Calculated properties

NbPd₉Sn₂ (#123) / r2SCAN / stiffness coefficient c11 254 GPa / stiffness coefficient c12 146 GPa / stiffness coefficient c13 141 GPa / stiffness coefficient c33 243 GPa / stiffness coefficient c44 77.5 GPa / stiffness coefficient c66 88.2 GPa
gold (Au) (#166) / r2SCAN / stiffness coefficient c11 190 GPa / stiffness coefficient c12 146 GPa / stiffness coefficient c13 127 GPa / stiffness coefficient c33 195 GPa / stiffness coefficient c44 17.7 GPa / stiffness coefficient c14 2.2 GPa
CrAl3 (Pm-3m) / r2SCAN / EFG V_zz (Cr) 0.00 ×10²¹ V/m² / EFG V_zz (Al) 1.25 ×10²¹ V/m² / Al-site field-gradient asymmetry parameter 0.00 / unsigned quadrupole coupling constant (QCC) of Al 4.43 MHz / Al NQR frequency ν_NQR (highest line) 1.33 MHz
Nb₂W₃Mo (#65) / r2SCAN / imaginary part of the dielectric constant due to interband transitions at 3 eV 21 / imaginary part of the dielectric constant due to interband transitions at 5 eV 26
Sc₄Fe₇Ge₆ (#229) / r2SCAN / unsigned quadrupole coupling constant (QCC) of Ge 22.4 MHz / Ge NQR frequency ν_NQR (highest line) 3.73 MHz
Ca₃Co₄As₄ (#217) / r2SCAN / K_0 95 GPa
Mg2TaNbN4 (P2/m) / r2SCAN (remark: metallic, and in good metals electrons carry most of the heat) / Pugh's ratio B/G 1.44 / P-wave velocity V_P 7.67 km s⁻¹ / sound velocity v_T (shear mode) 4.61 km s⁻¹ / average sound velocity 5.09 km s⁻¹ / Debye temperature 695 K / amorphous limit of the lattice thermal conductivity 2.0 W/(m·K)
NiRh₄Ir (#15) / r2SCAN / μ_0M 0.36 T / spin polarization at the Fermi level 6 %
La8IrGa3 (P63mc) / r2SCAN / electronic density of states N(E_F) with SO coupling 0.54 per eV per atom
RaSr2Bi2 (P-3m1) / r2SCAN+rVV10 / E_form -1.09 eV/atom
NiTiMoO₆ (#102) / r2SCAN+U / EFG V_zz (Ni) 0.76 ×10²¹ V/m² / Ni-site field-gradient asymmetry parameter 0.85 / unsigned quadrupole coupling constant (QCC) of Ni 2.98 MHz / Ni NQR frequency ν_NQR (highest line) 1.66 MHz / EFG V_zz (Ti) 0.36 ×10²¹ V/m² / Ti-site field-gradient asymmetry parameter 0.06
Cs₂CuAuBr₂Cl₄ (#139) / r2SCAN+rVV10 / unsigned quadrupole coupling constant (QCC) of Cu 27.4 MHz / Cu NQR frequency ν_NQR (highest line) 13.7 MHz / EFG V_zz (Br) 28.0 ×10²¹ V/m² / Br-site field-gradient asymmetry parameter 0.00 / unsigned quadrupole coupling constant (QCC) of Br 209 MHz / Br NQR frequency ν_NQR (highest line) 105 MHz
C₁₆H₁₆O₅S (#2) / r2SCAN+rVV10 / shortest C–H distance 1.08 Å / shortest C–O distance 1.22 Å / closest C–C contact distance 1.38 Å / shortest O–S distance 1.43 Å
bismuth indate (BiInO₃) (#148) / r2SCAN / m_e* (∥ ab) 0.55 m₀ / m_e*[001] 0.47 m₀
Rb3CoF6 (P-1) / HSE06 / calculated min. direct gap 4.23 eV
CaMgAg₄ (#216) / r2SCAN / absorption cross section per unit volume of a small sphere in water from 400 to 700 nm 33 μm²/μm³ / absorption cross section per unit volume of a small sphere in water from 700 to 1350 nm 2.7 μm²/μm³
SrZrPt₂Zn₂ (#164) / r2SCAN / EFG V_zz (Sr) -6.73 ×10²¹ V/m² / Sr-site field-gradient asymmetry parameter 0.00 / unsigned quadrupole coupling constant (QCC) of Sr 49.7 MHz / Sr NQR frequency ν_NQR (highest line) 8.28 MHz / EFG V_zz (Zr) 0.62 ×10²¹ V/m² / Zr-site field-gradient asymmetry parameter 0.00
KNaTeO₃·3H₂O (#159) / r2SCAN / stiffness coefficient c11 52.4 GPa / stiffness coefficient c12 15.3 GPa / stiffness coefficient c13 20.2 GPa / stiffness coefficient c33 42.1 GPa / stiffness coefficient c44 18.7 GPa / stiffness coefficient c15 -0.1 GPa
Ta₂Nb₄Au₃C₃ (#15) / r2SCAN / ω_p 4.97 eV / v_F,rms 5.37 ×10⁵ m/s / ρ·λ 11.2 ×10⁻¹⁶ Ω m² / minimum unscreened plasma frequency 4.43 eV / maximum plasma frequency 5.22 eV / best-axis ρλ 10.0 ×10⁻¹⁶ Ω m²
Nb₄FeSi₃ (#140) / r2SCAN / density of states at the Fermi level 0.36 per eV per atom
LaCoB₃O₇ (#67) / r2SCAN+U / stiffness coefficient c44 106 GPa / stiffness coefficient c55 87.0 GPa / stiffness coefficient c66 118 GPa
Ca₂V(PO₄)(P₂O₇) (#14) / r2SCAN+U / hole effective mass at 3 degrees from the crystallographic a direction 19 m₀
CsNaPaS₃ (#11) / r2SCAN+rVV10 shifted to the HSE06 gap / principal refractive index at 589 nm (29° from a) 2.04 / RI at 589 nm (43° from the c axis) 2.24 / index of refraction for b-polarized light (589 nm) 2.35
ScCo₄Zn (#216) / r2SCAN / E_form -0.16 eV/atom